Computed values

r2SCAN gives ordered Zr$_{0.5}$Ti$_{0.5}$O$_2$ in C2/m (+1.5% biaxial strain in the (010) plane, other dimensions held) a lowest zone-centre optic mode frequency (negative when imaginary) of 108.8 cm-1.